Compound & Case & Functional & Remark & Energy relative to the bulk rutile (P42/mnm) phase without strain [meV per cation] & Energy of the equally strained crystal that it was cut from relative to the bulk rutile (P42/mnm) phase without strain [meV per cation] \\
\hline
a free-standing (110) film of 4 cation layers cut from rutile (P42/mnm) TiO2 & at +2% biaxial strain, bare & one-shot HSE06 on r2SCAN+rVV10 orbitals and geometries & not checked against measurements; these methods wrongly put other TiO2 phases below rutile & 204.0 & 57.7 \\